Calculations on O3 adsorbed on Ir(211) precovered with 1.6 (MeCp) per nm² (1.82 nm² cell) with rev-vdW-DF2 (remark: includes a transfer of charge that depends on the cell, and is probably overstated; an adsorbed state may be short-lived; only a state on top of the layer, and a chemisorbed one may have been missed; it may split as it lands) yield a q_ads (Bader) of -0.52 e, a ΔΦ (after minus before adsorption) of 0.70 eV and an ω_max of the adsorbate (harmonic) of 1028 cm-1.
Calculations on CHC(ads) on N-precovered Rh(111) with an N areal density of 6.0 × 10^14 cm⁻² (1.01 nm² cell) with rev-vdW-DF2 (remark: the layer has a lower arrangement that the search missed) yield a q_ads (Bader) of -0.37 e, a ΔΦ (after minus before adsorption) of -0.32 eV and an ω_max of the adsorbate (harmonic) of 3144 cm-1.
Calculations on Mo(CH2CHCH2)Cp(CO)2 adsorbed on Mo(110) precovered with 9.1 CO per nm² (1.75 nm² cell) with rev-vdW-DF2 yield a q_ads (Bader) of -1.99 e, a ΔΦ (after minus before adsorption) of -0.89 eV and an ω_max of the adsorbate (harmonic) of 3174 cm-1.
Calculations on RuCl4(ads) on Si-precovered Ru(0001) with an Si areal density of 11.8 × 10^14 cm⁻² (1.02 nm² cell) with rev-vdW-DF2 (remark: it may split as it lands; the layer has a lower arrangement that the search missed) yield a q_ads (Bader) of -2.36 e, a ΔΦ (after minus before adsorption) of -0.40 eV and an ω_max of the adsorbate (harmonic) of 289 cm-1.